Within r2SCAN+rVV10, Pnma MoO3(100) on P-4m2 HgCdTe2(100) [zincblende (110)] is found to have a W_sep of 0.18 J/m², a smallest cross-interface atomic separation of 2.91 angstrom and a dipole potential step across the interface of 1.12 eV. Within r2SCAN+rVV10, Bi (0001) deposited on PdCoO₂ (01−12) (remark: this method failed its lab check) is found to have a W_sep of 0.82 J/m², a work of adhesion (lesser of the work of separation and twice the metal surface energy) of 0.62 J/m² and a Young–Dupré contact angle of 0 degrees. Within r2SCAN+rVV10, the BaSe₃ (001)/CaO (100) interface is found to have a W_sep of 0.32 J/m², a smallest cross-interface atomic separation of 3.07 angstrom and a dipole potential step across the interface of 0.62 eV. the ZrSi (010)/Na₃PaF₈ (001) interface was studied in r2SCAN+rVV10 (remark: this method failed a lab check: work of separation), where its W_sep equals 0.25 J/m². the SnO₂ (100)/YPtSb (110) interface was studied in r2SCAN+rVV10, where its W_sep equals 1.92 J/m², its smallest cross-interface atomic separation equals 2.04 angstrom and its dipole potential step across the interface equals 2.05 eV. Within r2SCAN+rVV10, Pnma SrRuO3(100) on Cmce P(010) (remark: this method failed a lab check: work of separation) is found to have a W_sep of 1.45 J/m². R-3m RbLuSe2(10-11) on Pmc21 ScAlN2(010) [wurtzite (10-10)] was studied in r2SCAN+rVV10, where its W_sep equals 0.67 J/m², its smallest cross-interface atomic separation equals 2.83 angstrom and its dipole potential step across the interface equals -1.33 eV. Within r2SCAN+rVV10, the SrMoO₄ (101)/BeO (10-10) interface is found to have a W_sep of 0.68 J/m², a smallest cross-interface atomic separation of 1.66 angstrom and a dipole potential step across the interface of -1.42 eV. Within r2SCAN+rVV10, the MgAg (110)/CuAl₂ (101) interface is found to have a W_sep of 2.06 J/m², a smallest cross-interface atomic separation of 2.51 angstrom and a junction contact potential of -0.49 eV. Within r2SCAN+rVV10, Fm-3m YN(100) on F-43m BN(110) is found to have a W_sep of 1.26 J/m², a smallest cross-interface atomic separation of 1.44 angstrom and a dipole potential step across the interface of -2.49 eV. Within r2SCAN+rVV10, the Sr₃SnO (100)/SrAg₅ (11-21) interface is found to have a W_sep of 1.54 J/m², a smallest cross-interface atomic separation of 2.81 angstrom and a junction contact potential of -0.20 eV. the Sr₂Sn (001)/MgGeAs₂ (110) interface was studied in r2SCAN+rVV10, where its W_sep equals 1.22 J/m², its smallest cross-interface atomic separation equals 2.66 angstrom and its dipole potential step across the interface equals -1.63 eV. the AuSn₄ (110)/hexagonal CdSe (10-10) interface was studied in r2SCAN+rVV10 (remark: this method failed a lab check: work of separation), where its W_sep equals 0.58 J/m². Within r2SCAN+rVV10, the HfB₂ (0001)/CaCd₂Sb₂ (0001) interface (remark: this method failed a lab check: work of separation) is found to have a W_sep of 2.36 J/m². P63/mmc NiSb(0001) on Fm-3m CeO2(111) was studied in r2SCAN+rVV10 (remark: this method failed a lab check: work of separation), where its W_sep equals 2.56 J/m². Within r2SCAN+rVV10, Pm-3m HfRu(110) on Imma Zn2SnO4(100) [spinel (110)] (remark: this method failed a lab check: work of separation) is found to have a W_sep of 3.70 J/m². Within r2SCAN+rVV10, Ba (110) deposited on B-terminated Ta₂B (001) is found to have a W_sep of 2.14 J/m², a work of adhesion (lesser of the work of separation and twice the metal surface energy) of 0.80 J/m², a Young–Dupré contact angle of 0 degrees and a separation between the metal and substrate slabs of 2.33 angstrom. the ErSb (100)/Ti₅Si₃ (10-10) interface was studied in r2SCAN+rVV10, where its W_sep equals 2.43 J/m², its smallest cross-interface atomic separation equals 2.66 angstrom and its junction contact potential equals 0.41 eV. Within r2SCAN+rVV10, P6222 NbSi2(10-11) on Pna21 ZnSiN2(010) (remark: this method failed a lab check: work of separation) is found to have a W_sep of 2.24 J/m². Pnma GeS(100) on Fm-3m SnTe(100) was studied in r2SCAN+rVV10, where its W_sep equals 0.43 J/m², its smallest cross-interface atomic separation equals 3.40 angstrom and its dipole potential step across the interface equals 0.00 eV. the TaSi₂ (10-10)/AlP (110) interface was studied in r2SCAN+rVV10 (remark: this method failed a lab check: work of separation), where its W_sep equals 1.94 J/m². Within r2SCAN+rVV10, the Ac₂O₃ (0001)/cubic HfO₂ (111) interface is found to have a W_sep of 1.23 J/m², a smallest cross-interface atomic separation of 1.96 angstrom and a dipole potential step across the interface of -0.65 eV. Within r2SCAN+rVV10, TiN (001) deposited on C49-structured TiSi₂ (001) is found to have a W_sep of 1.67 J/m², a work of adhesion (lesser of the work of separation and twice the metal surface energy) of 1.67 J/m², a Young–Dupré contact angle of 94 degrees and a separation between the metal and substrate slabs of 1.81 angstrom. Within r2SCAN+rVV10, the ZrSiO₄ (110)/Ca₃PN (100) interface is found to have a W_sep of 1.98 J/m², a smallest cross-interface atomic separation of 1.91 angstrom and a dipole potential step across the interface of 1.01 eV.